compound	system	functional	remark	segregation energy from substitutional solution in bulk molybdenum (negative when the solute is bound) [eV]
Re at the Σ13 (510)[001] symmetric tilt grain boundary in bcc Mo	one Mo atom replaced by solute per 0.76 nm² of GB, 1.3 Å from the boundary plane	r²SCAN	this method missed its lab check	-0.29